| compound | symmetry | theory | (ρλ)_max (worst transport axis) [×10⁻¹⁶ Ω m²] | transport spin polarisation [%] |
|---|---|---|---|---|
| Ce2Sm2C2I2Br3 | C2/m | r2SCAN+rVV10 | 681 | -7 |